Simulation summary

formula	symmetry	theory	result
EuNi2	Fd-3m, no. 227	r²SCAN	maximum local magnetic moment 6.81 Bohr magnetons; magnetic polarization J 1.67 T; abs(P(E_F)) 45 %; FM stabilisation energy against the most favourable competing order 67 meV per magnetic atom
Mn7O8(AsO4)	F-43m, no. 216	r2SCAN+U	maximum local magnetic moment 4.34 Bohr magnetons; magnetic polarization J 1.58 T; abs(P(E_F)) 100 %; FM stabilisation energy against the most favourable competing order 20 meV per magnetic atom
Pd2O3	Cmmm	PBE	net magnetization 0.00 μ_B/atom
Ta2CSe2	R-3m, no. 166	r2SCAN+rVV10	mean atomic volume 17.4 Å³/atom